## V_Ga + H near the Al2O3/In0.5Ga0.5As(001) interface with As termination, 5.4 Å deep in In0.5Ga0.5As, interface 1, top As-terminated In0.5Ga0.5As(001)/Al2O3 interface
TASK results
remark: one site in one model; includes a wider rearrangement of the stack; the same calculation in HSE06 missed its lab check
(0/-2) charge transition level above the VBM of In0.5Ga0.5As: 0.09 eV

## an In vacancy near the interface of pseudomorphic In0.5Ga0.5As on InP(001), 5.1 Å into the In0.5Ga0.5As from interface 1, at a site bonded to 4 As
TASK results
remark: one site in one model; a metastable level in HSE06; the defect moves or rebonds away from this site; the same calculation in HSE06 missed its lab check
(+3/+2) charge transition level above the VBM of In0.5Ga0.5As: 0.12 eV